rhombohedral ZrNbMn$_{4}$ (R3m) was studied in r²SCAN, where its shear modulus of elasticity equals 89.3 GPa, its Young's modulus E equals 200 GPa, its Poisson coefficient equals 0.12, its volumetric mass density equals 7.10 g/cm3, its bulk modulus equals 86.8 GPa and its universal anisotropy index A^U equals 0.09.